Computed values

With r2SCAN on HSE06 geometries, we obtain for the complex formed by C on the Si site and Mg at the Si position (CSi–MgSi) in 4H-silicon carbide (4H polytype, charge 0, spin 1, on the hexagonal site of Si and the quasi-cubic site of Si, about C1 symmetry, nucleus: C with 3 Si at 1.85 to 1.86 Å, with the most spin) (remark: the ground state is unsure; in a test radical the isotropic part was over 25% off the all-electron value) an isotropic ¹³C hyperfine coupling constant of 73.9 MHz and an anisotropic ¹³C HFC A_aniso (A∥ = A_iso + 2A_aniso) of 30.5 MHz.
Calculations on substitutional Pd (PdC) in C (carbon) [No. 227] (charge +1, spin 1/2, about C3v symmetry, nucleus: C with 3 C at 1.49 Å and 1 Pd at 1.86 Å, with the most spin) with r2SCAN on HSE06 geometries (remark: in a test radical the isotropic part was over 25% off the all-electron value) yield an isotropic ¹³C hyperfine coupling constant of 94.5 MHz and an anisotropic ¹³C HFC A_aniso (A∥ = A_iso + 2A_aniso) of 56.9 MHz.